Computed values

Calculations on the transition state in the aqueous cleavage of the Ge-O bond of Ge(GeH3)3-OH (a cluster model of germanium) by HF (3 further explicit waters, etchant at 1 mol/L, direct path with no adduct; at this point: Ge-F forms, Ge-O breaks and 4 H transfers) with B3LYP-D4/C-PCM yield a Ge(central)–O(leaving) bond length of 1.980 Å, a magnitude of the imaginary vibrational frequency of 472 cm⁻¹, a r(Ge–F, forming) of 2.277 Å and an angle between the incoming and leaving groups at the reaction center of 170 deg. Calculations on the gas-phase dissociative ionization e⁻ + In(NEtMe)3 → In(NEtMe)2⁺ + NEtMe + 2 e⁻ with ωB97M-V//ωB97X-D3(BJ) (remark: not checked against measurements) yield a minimum energy thermochemically required for the reaction at 0 K of 8.38 eV. With r2SCAN ΔSCF, we obtain for an O atom (of a hydroxyl; neighbours In at 2.23 Å (which has 6 O), In at 2.35 Å (6 O), In at 2.41 Å (6 O); H at 0.971 Å; 0.97 Å from the defect) at interstitial H (charge +1; as a hydroxyl; nearest metals In at 2.5 Å, In at 2.6 Å, In at 2.6 Å, In at 2.9 Å and In at 3.1 Å) in amorphous In-Ga-Zn-O (In:Ga:Zn = 10:1:1) (remark: a learned potential made the glass; without the cell's charged background, about 0.2 eV higher per unit of positive charge) an oxygen 1s core-level binding energy minus its mean value in the film without defects of 1.45 eV. With r2SCAN, we obtain for glassy Pd80Si20 (without spin, neighbours within 0.45 Å of the summed covalent radii) (remark: a learned potential made the glass) a mean Pd-Pd bond length of 2.86 Å and a ⟨d(Pd–Si)⟩ of 2.48 Å. With HSE06-D3(BJ)//r2SCAN+rVV10, we obtain for the reaction O-H* + Ru(tmm)(CO)3 → O-Ru(CO)3(tmm·H)* (Ru(tmm)(CO)3 = tricarbonyl(trimethylenemethane)ruthenium) at a full inhibitor layer of tris(dimethylamino)(methyl)silane (bound by SiMe(NMe2)3 + H* → SiC5H15N2* + C2H7N; 1.4 per nm²), less one molecule per cell, on OH-terminated amorphous SiO2 (4.1 OH nm⁻²) (1.45 nm² cell) (remark: not checked against measurements; one patch of a glass that a learned potential made; the slab has a lower form) a ΔETS (vs. separated reactants) of 0.31 eV, an activation energy Ea referenced to the adsorbed state of 1.16 eV, an increase in TS energy caused by the inhibitor, relative to the uninhibited surface, each at its best site of 0.20 eV and a final-state energy with products adsorbed, relative to reactants at infinite separation of -1.18 eV. With r2SCAN+rVV10, we obtain for a single molybdenum adatom on tantalum (110) subjected to 3% in-plane biaxial compression a shortest distance to an Ta atom at the most stable adsorption site of 2.47 Å, a perpendicular height over the clean surface's highest atom, in the most favorable site of 1.70 Å, a q_Bader at the most stable adsorption site of -0.48 e and an adatom local spin magnetic moment, magnitude, by Hirshfeld analysis at the energetically most favourable site of 0.00 μB. Calculations on N(S) in 1T-HfS2 with HSE06 yield a shortest N–Hf bond length, q = -1 of 2.04 Å and a N displacement from the ideal lattice site, charge state -1 of 0.67 Å. Calculations on CaNiN (space group P42/mmc, tetragonal) with LAK (remark: not checked against measurements) yield an a-axis ρ₀λ figure of merit in the constant-mean-free-path approximation of 9.39 ×10⁻¹⁶ Ω m², a c-axis ρ₀λ figure of merit in the constant-mean-free-path approximation of 367 ×10⁻¹⁶ Ω m² and a product of bulk resistivity and electron mean free path, averaged over current directions, with constant mean free path of 13.9 ×10⁻¹⁶ Ω m². Calculations on SiHCl(a) → SiH(a) + Cl(a) on the W(110) facet with optB88-vdW//rev-vdW-DF2 (remark: the same calculation in rev-vdW-DF2 missed its lab check) yield a barrier height from the adsorbed reactant to the transition state of 0.45 eV. With PBE0-D3(BJ)//ωB97X-D3(BJ), we obtain for the gas-phase dissociative ionization e⁻ + ZnH(NEtMe) → ZnH + NEtMe⁺ (rearranged) + 2 e⁻ (remark: not checked against measurements) a minimum energy thermochemically required for the reaction at 0 K of 8.11 eV. Calculations on the second transition state in the aqueous cleavage of the Si-N bond of Si(NHSiH3)3-NH2 (a cluster model of silicon nitride) by H2O2 (keeping its O-O bond) (3 further explicit waters, etchant at 1 mol/L, associative path; at this point: Si-N breaks) with B3LYP-D4/C-PCM yield a Si(central)–N(leaving) bond length of 2.592 Å and a magnitude of the imaginary vibrational frequency of 116 cm⁻¹. Calculations on C2H2 adsorbed on the Hf/N-terminated HfN(100) surface with optB88-vdW//rev-vdW-DF2 (remark: the same calculation in rev-vdW-DF2 missed its lab check on binding energies; the program warned about an electronic state) yield a Gibbs free energy change on adsorption (harmonic) at 200 °C and 10 Pa of -0.79 eV, a Gibbs free energy change on adsorption (harmonic) at 300 °C and 10 Pa of -0.54 eV and a Gibbs free energy change on adsorption (harmonic) at 400 °C and 10 Pa of -0.30 eV. Calculations on the reaction HfCl4 → HfCl4* (between the inhibitors) at a full inhibitor layer of 3-hexyne (bound by hexyne + H* → C6H11*; 2.7 per nm²) on OH-terminated amorphous TiO2 (4.1 OH nm⁻²) (1.46 nm² cell, gas at 10 Pa) with transition-state theory on optB88-vdW//r2SCAN+rVV10 (remark: not checked against measurements; a lower path may exist; from a constrained structure, not a true saddle; one patch of a glass that a learned potential made; the top may be a constrained point on the way into the layer; with estimated vibrations) yield a base-10 logarithm of the unimolecular rate constant from the adsorbed state in s⁻¹ at 250 °C of -1.7. With RPBE//rev-vdW-DF2, we obtain for CCHCH(O)CCC adsorbed on Mo(110) (remark: the same calculation in rev-vdW-DF2 missed its lab check) an energy of formation from CH4(g), H2O(g) and H2(g) of 7.88 eV. With ωB97M-V//PBE0-D3(BJ), we obtain for the gas-phase reaction ZrH4 + H2O → ZrH3(OH) + H2 (remark: not checked against measurements) an enthalpy change of the reaction at 298 K of -202.0 kJ/mol, a Gibbs free energy of reaction at 298 K and 1 bar of -199 kJ/mol, a Gibbs free energy of reaction at 500 K and 1 bar of -198 kJ/mol and a Gibbs free energy of reaction at 700 K and 1 bar of -199 kJ/mol. With r2SCAN, we obtain for F(i) in 4H-SiC (in the lowest form on its migration path) (remark: a rival form or path lies close; not checked against measurements) a trace of the relaxation volume tensor for q = -1, EF at the VBM of 9.0 Å^3 and a relaxation volume for q = -1, EF at the CBM of 8.7 Å^3. With LAK on r2SCAN geometries, we obtain for an O atom (neighbours Zn at 2.03 Å (which has 5 O), In at 2.04 Å (4 O), Zn at 2.04 Å (4 O), Zn at 2.15 Å (4 O); 2.38 Å from the defect) at an O vacancy holding one H (charge +1; as H on metal; the missing O was bonded to 1 In, 1 Ga and 1 Zn; nearest metals Ga at 1.8 Å, Zn at 2.1 Å, In at 2.4 Å, Zn at 3.0 Å and Ga at 3.5 Å) in am-InGaZnO4 (remark: such values missed their lab check; a learned potential made the glass; includes a lasting rearrangement of the glass) an electric quadrupole coupling constant C_Q of the O-17 nucleus of -3.57 MHz and a ηQ of 0.53. Calculations on a C vacancy near the SiO2-covered polar faces of 4H-SiC (1.3 Å into the 4H-SiC from interface 1, the Si face, (0001), of 4H-SiC against SiO2, at a site bonded to 4 Si) with HSE06 (remark: one site in one model; the defect moves or rebonds away from this site; this method missed its lab check) yield an A_iso(29Si) of the atom with the highest spin population, q = +1 of -631.0 MHz. Calculations on a Ga atom (bonded to 5 O; 2.35 Å from the defect) at interstitial H (charge -1; as a hydroxyl; nearest metals Zn at 2.1 Å, Zn at 2.3 Å, Ga at 2.3 Å, In at 2.7 Å and In at 3.0 Å) in amorphous In-Ga-Zn-O (In:Ga:Zn = 2:1:1) with r2SCAN (remark: such values missed their lab check; a learned potential made the glass; it may ionize in a larger cell; metals trap two of the electrons, and in HSE06 such forms are almost never as stable as charge +1; the sign means little, as η is near 1) yield a NQCC C_Q for Ga-71 of -10.5 MHz and a ηQ of 0.93. With ωB97X-D3(BJ), we obtain for the product complex of the gas-phase oxygen transfer Ru(C6H6) + N2O → RuO(C6H6) + N2 (triplet) a Ru–N distance for the extra bond between the two reactants of 2.06 Å, a Ru-N Mayer bond order (extra bond between the reactants) of 0.39, a sum of Hirshfeld atomic charges Σq over the fragment from reactant 1 of 0.36 e and an α minus β electron population on the first reactant's atoms of 1.11. Calculations on the dipolar dissociation (DD) channel e⁻ + Ge(O)H → O⁻ + [GeH]⁺ + e⁻ (gas phase) with r2SCAN-D4//ωB97X-D3(BJ) (remark: not checked against measurements) yield a minimum energy thermochemically required for the reaction at 0 K of 11.30 eV. With PBE0-D3(BJ)//ωB97X-D3(BJ), we obtain for gaseous MnOCl2 (name: dichlorooxomanganese) (remark: not checked against measurements) a vertical ionization potential of 10.79 eV, an adiabatic ionization energy (AIE) including structural rearrangement of the cation of 10.25 eV, a vertical EA of 2.81 eV, an EA_adiab of 3.41 eV and a first VDE of the corresponding monoanion of 4.24 eV. Calculations on the Ar + Ga system (two neutral atoms in free space) (lowest electronic state found, spin-unrestricted) with scalar-relativistic r2SCAN yield a spin-squared expectation value ⟨S²⟩ at 1.8 Å of 0.76, a spin-squared expectation value ⟨S²⟩ at 2 Å of 0.76, a spin-squared expectation value ⟨S²⟩ at 2.2 Å of 0.76, a spin-squared expectation value ⟨S²⟩ at 2.4 Å of 0.76, a spin-squared expectation value ⟨S²⟩ at 2.6 Å of 0.76 and a spin-squared expectation value ⟨S²⟩ at 2.8 Å of 0.76. Calculations on the gas-phase reaction CH3F → CH3 + F with ωB97M-V//PBE0-D3(BJ) yield a bond dissociation enthalpy (BDE) at 298 K of 461.4 kJ/mol, a Gibbs free energy of reaction at 298 K and 1 bar of 422 kJ/mol, a Gibbs free energy of reaction at 500 K and 1 bar of 395 kJ/mol and a Gibbs free energy of reaction at 700 K and 1 bar of 366 kJ/mol.